crystal  symmetry  case  method  result
In0.208Sc1.792O3  Ia-3  random alloy  r²SCAN  mean In–O NN distance 2.17 Å; mean Sc–O NN distance 2.12 Å
Sr2Ru0.733Rh0.267O4  I4/mmm  random alloy  r²SCAN  mean Ru–O NN distance 1.97 Å; mean Rh–O NN distance 2.02 Å
Sr₀.₃₇₅Ba₀.₆₂₅Gd₂O₄  Pnma, No. 62  randomly mixed alloy  r²SCAN  mean Sr–O NN distance 2.75 Å; mean Ba–O NN distance 2.81 Å
HfN₀.₅C₀.₅  Fm3̄m, No. 225  randomly mixed alloy  r²SCAN  mean Hf–N NN distance 2.31 Å; mean Hf–C NN distance 2.28 Å
Ni₀.₆₂₅Cu₀.₃₇₅O  Fm3̄m, No. 225  randomly mixed alloy  r²SCAN+U  mean Ni–O NN distance 2.10 Å; mean Cu–O NN distance 2.12 Å
Zn₀.₇₅Mg₀.₂₅GeAs₂  I4̄2d, No. 122  randomly mixed alloy  r²SCAN  mean Zn–As NN distance 2.46 Å; mean Mg–As NN distance 2.57 Å
Zr₀.₆₂₅Sn₀.₃₇₅O₂  Pbcn, No. 60  randomly mixed alloy  r²SCAN  mean Zr–O NN distance 2.11 Å; mean Sn–O NN distance 2.08 Å
Sr₀.₇₅Ca₀.₂₅Ta₂O₆  Pnma, No. 62  randomly mixed alloy  r²SCAN  mean Sr–O NN distance 2.59 Å; mean Ca–O NN distance 2.52 Å